First-principles data

crystal; symmetry; case; functional; calculated bandgap energy [eV]
TaIrNi4; F-43m, No. 216; -; MS-PBEl; 0.0
Pt3TeS5; Cm, No. 8; 2D sheet, 1-layer; r²SCAN+D3(BJ); 1.3